orthorhombic CaMn4Al8 (No. 71), neutral calcium-on-aluminum antisite defect (12-fold site), cell size N_atoms = 26; PBEsol+SOC; near-Fermi-level density of states (DOS, window half-width ≈ 0.4 eV): 0.800 states/eV per atom; total magnetic moment per cell: 0.078 Bohr magnetons; highest spin moment of any atom: 0.076 Bohr magnetons; maximum absolute local orbital moment: 0.001 Bohr magnetons
B11 TiAu, magnesium-on-gold substitution, 1-in-16 replacement; r2SCAN meta-GGA; near-Fermi-level density of states (DOS, window half-width ≈ 0.4 eV): 0.533 states/eV per atom
orthorhombic MoGa2SbO8 (No. 65); DFT (PBEsol) (remark: not the ground state; doubtful: two programs disagree under PBEsol); near-Fermi-level density of states (DOS, window half-width ≈ 0.4 eV): 0.158 states/eV per atom; spin polarisation of the electronic states near the Fermi level: 3.39 %; highest spin moment of any atom: 0.076 Bohr magnetons
tetragonal Sr2Rh4Ga3Sn (No. 115); DFT (PBEsol); near-Fermi-level density of states (DOS, window half-width ≈ 0.4 eV): 0.461 states/eV per atom
cubic Ti5Rh3 (No. 229), cobalt-on-rhodium substitution, 1-in-12 replacement; rMS-RPBEl; near-Fermi-level density of states (DOS, window half-width ≈ 0.4 eV): 1.081 states/eV per atom
rhombohedral Hf3Ti4N7 (No. 166), carbon-on-nitrogen substitution (site 1 of 4), with 14.3% carbon; optPBE-vdW; near-Fermi-level density of states (DOS, window half-width ≈ 0.4 eV): 0.357 states/eV per atom
rhombohedral Mo3Co3Al2 (No. 155), indium-on-aluminum substitution, 1-in-8 replacement; r2SCAN+SOC; near-Fermi-level density of states (DOS, window half-width ≈ 0.4 eV): 0.855 states/eV per atom
cubic Hf4BC3 (No. 221), neutral carbon self-interstitial, cell size N_atoms = 32; rSCAN; near-Fermi-level density of states (DOS, window half-width ≈ 0.4 eV): 0.185 states/eV per atom
trigonal Al5Si (No. 157); BEEF-vdW; near-Fermi-level density of states (DOS, window half-width ≈ 0.4 eV): 0.431 states/eV per atom
Ti3NbC2N2 (R3m), Si substituting for C (next to 6 Ti), 1 in 8; r2SCAN meta-GGA; near-Fermi-level density of states (DOS, window half-width ≈ 0.4 eV): 0.366 states/eV per atom
orthorhombic Y3C (No. 71); DFT (PBEsol) (remark: doubtful: it relaxed to a cell whose proportions differ from the given one's by over 8%); near-Fermi-level density of states (DOS, window half-width ≈ 0.4 eV): 1.150 states/eV per atom; Hill-averaged shear modulus GH: 36.48 GPa; VRH-averaged elastic modulus E: 90.50 GPa; VRH Poisson's ratio: 0.240; isotropic aggregate VP: 4.769 km s⁻¹; polycrystalline shear wave velocity: 2.787 km s⁻¹
tetragonal LaCuPdSb2 (No. 129); DFT (PBEsol); near-Fermi-level density of states (DOS, window half-width ≈ 0.4 eV): 0.414 states/eV per atom
tetragonal Pd2CuIn (No. 123); HSE06 hybrid DFT; near-Fermi-level density of states (DOS, window half-width ≈ 0.4 eV): 0.199 states/eV per atom
cubic LaScGa2 (No. 225), neutral hydrogen interstitial defect, cell size N_atoms = 32; r2SCAN+D3(BJ)+SOC; near-Fermi-level density of states (DOS, window half-width ≈ 0.4 eV): 0.487 states/eV per atom
tistarite (Ti2O3), gold-on-titanium substitution, with 6.25% gold; BEEF-vdW (remark: doubtful: the average over energy may be far from the value at the Fermi level itself, and can even change the other way); near-Fermi-level density of states (DOS, window half-width ≈ 0.4 eV): 0.531 states/eV per atom
tetragonal La2Ni2GeSi (No. 99); optB88-vdW; near-Fermi-level density of states (DOS, window half-width ≈ 0.4 eV): 0.806 states/eV per atom
tetragonal Mo10B4AsP (No. 97); SOGGA11; near-Fermi-level density of states (DOS, window half-width ≈ 0.4 eV): 0.691 states/eV per atom
tetragonal LaYAl2 (No. 123), germanium-on-aluminum substitution, 1-in-16 replacement; r2SCAN+SOC; near-Fermi-level density of states (DOS, window half-width ≈ 0.4 eV): 0.464 states/eV per atom
tetragonal Rh3Pt12Cu (No. 123), iron-on-platinum substitution (site 3 of 5), with 4.17% iron; DFT (PBEsol); near-Fermi-level density of states (DOS, window half-width ≈ 0.4 eV): 1.325 states/eV per atom; spin polarisation of the electronic states near the Fermi level: -1.05 %; total magnetic moment per cell: 5.735 Bohr magnetons; highest spin moment of any atom: 3.237 Bohr magnetons
orthorhombic MoPtNi2 (No. 62), aluminum-on-platinum substitution, 1-in-8 replacement; r2SCAN+SOC; near-Fermi-level density of states (DOS, window half-width ≈ 0.4 eV): 0.750 states/eV per atom
monoclinic Ti3VPdSi3 (No. 6), neutral palladium-site vacancy, cell size N_atoms = 32; r2SCAN-L; near-Fermi-level density of states (DOS, window half-width ≈ 0.4 eV): 0.794 states/eV per atom
MgYAlGe2 (P3m1), As substituting for Ge (next to 1 Al, 3 Mg and 3 Y), 1 in 12; WC (remark: doubtful); near-Fermi-level density of states (DOS, window half-width ≈ 0.4 eV): 0.182 states/eV per atom
Co2Al5 (P63/mmc), Pb substituting for Al (next to 6 Al and 6 Co), 1 in 20; WC; near-Fermi-level density of states (DOS, window half-width ≈ 0.4 eV): 0.313 states/eV per atom
V13Mo3 (Amm2); DFT (PBEsol); near-Fermi-level density of states (DOS, window half-width ≈ 0.4 eV): 1.356 states/eV per atom
trigonal Ta4WC2N3 (No. 156), neutral carbon self-interstitial, cell size N_atoms = 40; BEEF-vdW (remark: doubtful: the average over energy may be far from the value at the Fermi level itself, and can even change the other way); near-Fermi-level density of states (DOS, window half-width ≈ 0.4 eV): 0.252 states/eV per atom
VIr3 (Pm-3m), Pd substituting for Ir, 1 in 24; r2SCAN meta-GGA; near-Fermi-level density of states (DOS, window half-width ≈ 0.4 eV): 0.609 states/eV per atom
trigonal FeCoAs (No. 157), iridium-on-cobalt substitution, 1-in-9 replacement; EV93; near-Fermi-level density of states (DOS, window half-width ≈ 0.4 eV): 0.848 states/eV per atom; spin polarisation of the electronic states near the Fermi level: -49.58 %; total magnetic moment per cell: 21.56 Bohr magnetons; highest spin moment of any atom: 2.484 Bohr magnetons
monoclinic Sc6GeS5 (No. 12); MS0; near-Fermi-level density of states (DOS, window half-width ≈ 0.4 eV): 0.420 states/eV per atom
tetragonal HfTi5N6 (No. 123), oxygen-on-nitrogen substitution (site 3 of 4), 1-in-24 replacement; r2SCAN meta-GGA; near-Fermi-level density of states (DOS, window half-width ≈ 0.4 eV): 0.405 states/eV per atom
trigonal SrMgAl4 (No. 164); HSE06 hybrid DFT (remark: doubtful); near-Fermi-level density of states (DOS, window half-width ≈ 0.4 eV): 0.426 states/eV per atom
monoclinic Au3In2Sb (No. 12); HSE06 hybrid DFT (remark: doubtful); near-Fermi-level density of states (DOS, window half-width ≈ 0.4 eV): 0.331 states/eV per atom
triclinic Au3Cu7 (No. 2), neutral copper-site vacancy (site 4 of 4), cell size N_atoms = 30; HSE12; near-Fermi-level density of states (DOS, window half-width ≈ 0.4 eV): 0.207 states/eV per atom